Computed values

Ag₆Zn [C2/m] was studied in MACE-MPA-0 (machine-learned potential), where its energy of formation equals 0.0 eV per atom.
SnSiC [Cm] was studied in r²SCAN+SOC, where its energy of formation equals 0.6 eV per atom.